PW91 run on (100)-oriented tetragonal HfO₂ surface [P4₂/nmc], 7.2 Å film (remark: doubtful: it includes the strain energy of another functional's geometry) finished: surface formation energy = 1.11 J/m2
PBEsol run on (001)-oriented orthorhombic PVZr surface [Pnma], 11.7 Å film finished: surface formation energy = 2.53 J/m2
SevenNet-l3i5+D3(BJ) (machine-learned potential) run on ScAl3N4 [Cm], (010) surface, 6.5 Å film finished: surface formation energy = 2.11 J/m2
PBE run on (11-20)-oriented hexagonal MoP surface [P-6m2], 9.7 Å film finished: surface formation energy = 2.39 J/m2
PBEsol run on Li2AgCd [F-43m], (100) surface, 6.9 Å film finished: surface formation energy = 0.83 J/m2
PET-OMat-S (machine-learned potential) run on InGa2Al3N6 [Cm], (010) surface, 14.4 Å film finished: surface formation energy = 1.88 J/m2
AM05 run on TiSnTe4 [Imma], (110) surface, 5.7 Å film (remark: doubtful: it includes the strain energy of another functional's geometry) finished: surface formation energy = 0.21 J/m2
MACE-MPA-0+D3(BJ) (machine-learned potential) run on (100)-oriented γ-N₅P₃ surface, 6.5 Å film finished: surface formation energy = 2.91 J/m2
LDA run on (11-20)-oriented trigonal Al₂AsInP₂ surface [P3m1], 8.0 Å film (remark: doubtful: it includes the strain energy of another functional's geometry) finished: surface formation energy = 0.89 J/m2
PBEsol run on (11-20)-oriented trigonal Al₃As₂P surface [P3m1], 5.9 Å film finished: surface formation energy = 0.91 J/m2
LDA run on (100)-oriented orthorhombic AsB₃Sb₂ surface [Imm2], 3.6 Å film (remark: doubtful: it includes the strain energy of another functional's geometry) finished: surface formation energy = 1.16 J/m2
PET-OMat-S (machine-learned potential) run on (11-20)-oriented trigonal Al₂GaP₃ surface [P3m1], 3.9 Å film finished: surface formation energy = 0.67 J/m2
PBE run on (11-20)-oriented rhombohedral CrCuSe₂ surface [R3m], 3.6 Å film (remark: doubtful: it includes the strain energy of another functional's geometry) finished: surface formation energy = 0.32 J/m2
RPBE run on NaLi6Sc [R-3m], (10-10) surface, 7.2 Å film (remark: doubtful: it includes the strain energy of another functional's geometry) finished: surface formation energy = 0.50 J/m2
PBEsol run on (100)-oriented tetragonal C₂GeSi₃ surface [I-4m2], 6.5 Å film finished: surface formation energy = 1.39 J/m2
MEAM (force field) run on (001)-oriented orthorhombic CoCu surface [Pmmn], 15.0 Å film finished: surface formation energy = 1.50 J/m2